LDA run on Ti3ZnCu2Ga6 (C2/m) (remark: doubtful: it includes the strain energy of another functional's geometry) finished: mixing enthalpy with respect to P4/mmm TiZnGa2 and P4/mmm TiCuGa2 = -8.749 meV/atom